Simulation summary

PBEsol on HSE06 geometries gives the Sc_{Ga}-Zn_{Ga} complex in wurtzite gallium nitride (P63mc) (charge 0, spin 1/2, about Cs symmetry, nucleus: Ga with 4 N at 1.94 to 1.95 Å, 4.43 Å from the atom with the most spin, mean of 2 alike) a spin-up minus spin-down electron count in the atom's Voronoi cell of 0.000 electrons.